DFT results

- Cr2Ni (Fmmm): PBEsol (remark: without LO-TO splitting) top zone-centre optical mode 337 1/cm
- AlAuPdMg2 (No. 15): optB86b-vdW near-Fermi-level density of states (DOS, window half-width ≈ 0.4 eV) 0.352 states/eV per atom